Simulation summary

orthorhombic Co3NiCu3 (Imm2, no. 44), (010) surface, film thickness 8.7 Å
functional: DFT (r2SCAN)
DOS within ~0.2 eV of EF: 0.637 states/eV per atom
DOS spin polarization near EF: -58.04 %
maximum spin magnetic moment on a single atom: 2.099 μB

tetragonal Ag8In (I4/mmm, no. 139), (100) surface, film thickness 8.7 Å
functional: hybrid DFT (HSE06)
DOS within ~0.2 eV of EF: 0.273 states/eV per atom

trigonal WTiSiC3 (P3m1, no. 156)
functional: mBEEF
DOS within ~0.2 eV of EF: 0.358 states/eV per atom

hexagonal Zr2VC (P63/mmc, no. 194)
functional: DFT (PBEsol)
DOS within ~0.2 eV of EF: 0.994 states/eV per atom
DOS spin polarization near EF: 42.67 %
arithmetic mean of the Voigt and Reuss shear moduli: 39.04 GPa
VRH Young's modulus: 106.7 GPa
elastic stiffness c11: 219.1 GPa
elastic stiffness c12: 122.3 GPa

BaMnCoP2, thin film exposing the (100) face, approximately 8 Å thick
functional: DFT (PBEsol)
DOS within ~0.2 eV of EF: 0.654 states/eV per atom
DOS spin polarization near EF: -40.37 %
maximum spin magnetic moment on a single atom: 2.732 μB

TiNbNi2Zn2, thin film exposing the (10-10) face, approximately 15 Å thick, with Pd on the outermost Ni sites
functional: DFT (r2SCAN)
DOS within ~0.2 eV of EF: 0.655 states/eV per atom

WMoGe2Si2 (Amm2), (010) surface, 6.9 Å film
functional: N12
remark: doubtful
DOS within ~0.2 eV of EF: 0.680 states/eV per atom

tetragonal Nb4N5 (I4/m, no. 87), (110) surface, film thickness 19.3 Å
functional: MS-PBEl
DOS within ~0.2 eV of EF: 0.199 states/eV per atom

trigonal MgYAu2Zn2 (P-3m1, no. 164), (11-20) surface, film thickness 8.9 Å
functional: DFT-LDA
DOS within ~0.2 eV of EF: 0.511 states/eV per atom

LiO3 (Imm2), (100) surface, 8.2 Å film
functional: hybrid DFT (HSE06)
DOS within ~0.2 eV of EF: 0.347 states/eV per atom

TiAl3 (titanium trialuminide), thin film exposing the (111) face, approximately 11 Å thick, with Pt on the outermost Al sites
functional: DFT-LDA
DOS within ~0.2 eV of EF: 0.694 states/eV per atom

tetragonal Pd2Au2Bi (P4/mbm, no. 127), (100) surface, film thickness 7.2 Å
functional: hybrid DFT (HSE06)
DOS within ~0.2 eV of EF: 0.316 states/eV per atom

tetragonal V5RhPt4 (P4/mmm, no. 123), (110) surface, film thickness 3.8 Å
functional: hybrid DFT (HSE06)
DOS within ~0.2 eV of EF: 0.787 states/eV per atom

ZrAuAl2 (Cmcm), (010) surface, 15.3 Å film
functional: HISS
DOS within ~0.2 eV of EF: 0.424 states/eV per atom

monoclinic Hf2Ti4In3 (C2/m, no. 12), (100) surface, film thickness 13.8 Å
functional: DFT (r2SCAN)
DOS within ~0.2 eV of EF: 0.871 states/eV per atom

Ca2Rh (I4/mcm)
functional: hybrid DFT (HSE06)
DOS within ~0.2 eV of EF: 0.459 states/eV per atom

trigonal BaLa2Se3 (P-3m1, no. 164), (10-10) surface, film thickness 11.3 Å
functional: r²SCAN+rVV10
DOS within ~0.2 eV of EF: 0.578 states/eV per atom

tetragonal Sr3Co2O4Cl2 (I4/mmm, no. 139), (101) surface, film thickness 3.8 Å
functional: r²SCAN+rVV10
DOS within ~0.2 eV of EF: 0.265 states/eV per atom
DOS spin polarization near EF: -100 %
maximum spin magnetic moment on a single atom: 2.419 μB

Hf4C3N, thin film exposing the (110) face, ~11 Å thick ({100} of the parent cubic lattice), outermost C replaced by Ge
functional: DFT (r2SCAN)
DOS within ~0.2 eV of EF: 0.293 states/eV per atom

Zr4NiAg (P4/mcc), (101) surface, 8.2 Å film
functional: BEEF-vdW
DOS within ~0.2 eV of EF: 1.318 states/eV per atom

Mn3Sb, thin film exposing the (111) face, approximately 9 Å thick, with Fe on the outermost Mn sites
functional: DFT-LDA
DOS within ~0.2 eV of EF: 0.921 states/eV per atom
DOS spin polarization near EF: 11.79 %
maximum spin magnetic moment on a single atom: 2.103 μB

InGa3N2Sb2 (R3m)
functional: BEEF-vdW
DOS within ~0.2 eV of EF: 0.212 states/eV per atom

V3W (Fm-3m), (110) surface, 6.4 Å film
functional: r²SCAN+SOC
DOS within ~0.2 eV of EF: 1.349 states/eV per atom

tetragonal BaAg2In2 (P4/nmm, no. 129), (100) surface, film thickness 7.2 Å
functional: r²SCAN+SOC
DOS within ~0.2 eV of EF: 0.701 states/eV per atom

RhIn4 (P4/mmm)
functional: DFT (PBEsol)
DOS within ~0.2 eV of EF: 0.530 states/eV per atom

AuAsTe (P21/c), (001) surface, 12.9 Å film
functional: DFT-LDA
DOS within ~0.2 eV of EF: 0.394 states/eV per atom

Ag4Cu, thin film exposing the (001) face, ~11 Å slab cut parallel to {103} of the tetragonal parent structure, with Zn occupying the outermost Ag sites
functional: HISS
DOS within ~0.2 eV of EF: 0.188 states/eV per atom

TaWMoSi6 (I4mm), (110) surface, 4.5 Å film
functional: DFT (PBEsol)
DOS within ~0.2 eV of EF: 0.732 states/eV per atom

hexagonal MoRu2Co (P-6m2, no. 187), (11-20) surface, film thickness 8.1 Å
functional: WC
DOS within ~0.2 eV of EF: 1.183 states/eV per atom
DOS spin polarization near EF: -16.93 %
maximum spin magnetic moment on a single atom: 1.815 μB

rhombohedral Hf3NbN4 (R-3m, no. 166), (11-20) surface, film thickness 7.9 Å
functional: DFT (PBEsol)
DOS within ~0.2 eV of EF: 0.520 states/eV per atom

orthorhombic Zr2O (Pnnm, no. 58), (001) surface, film thickness 9.6 Å
functional: hybrid DFT (HSE06)
DOS within ~0.2 eV of EF: 0.542 states/eV per atom

rhombohedral MoGeO2 (R-3m, no. 166), (11-20) surface, film thickness 8.4 Å
functional: hybrid DFT (HSE06)
DOS within ~0.2 eV of EF: 0.163 states/eV per atom